Computed values

According to HSE06 ΔSCF on r2SCAN geometries, the magnesium–beryllium complex (Mg$_{C}$–Be$_{C}$) in cubic diamond (carbon) (charge -2, atom: Mg with 1 Be at 1.92 Å and 12 C at 1.92 to 2.60 Å, part of the defect) (remark: such values missed their lab check, which had only other elements; one k-point can split like atoms by about 0.3 eV; the frozen core may make Mg's shifts 10 to 20% too large) has a core-level Mg 2p binding-energy shift (relative to Mg on C's site at charge -2) of 1.36 eV.